Calculated properties

Nb4N2O [P-6m2, No. 187] by WC -> formation energy -1.13 eV per atom
Au3In2 [P-3m1, No. 164] by r2SCAN (remark: doubtful: it includes the strain energy of another functional's geometry) -> formation energy -0.21 eV per atom
AgCu3V2F12 [Cmmm, No. 65] by PBE+U -> formation energy -2.31 eV per atom
Sc2Fe17C3 [R-3m, No. 166] by r2SCAN (remark: doubtful: it includes the strain energy of another functional's geometry) -> formation energy 0.00 eV per atom
CaLaNi2O6 [Fm-3m, No. 225] by PBEsol -> formation energy -1.95 eV per atom
PbCdSe2 [P3m1] by PBE (remark: doubtful: it includes the strain energy of another functional's geometry) -> formation energy -0.47 eV per atom
GeSi2N4 [Pm] by PBEsol -> formation energy -0.85 eV per atom
TaN (tantalum mononitride) [P-6m2, No. 187] by r2SCAN -> formation energy -1.33 eV per atom; vs observed: TaN (hexagonal): formation enthalpy -251 kJ/mol (298 K)
GaAl3PSb3 [Cm, No. 8] by PBEsol -> formation energy -0.17 eV per atom
Re2SSe3 [P3m1, No. 156] by PET-OMat-S (machine-learned potential) (remark: doubtful: it includes the strain energy of another functional's geometry) -> formation energy -0.12 eV per atom
ZrSi (zirconium monosilicide) [Fm-3m, No. 225] by PBEsol -> formation energy -0.77 eV per atom; vs observed: ZrSi (phase not stated): formation enthalpy -160 kJ/mol
Na3K2F5 [R-3m, No. 166] by revPBE+D3(BJ) -> formation energy -2.92 eV per atom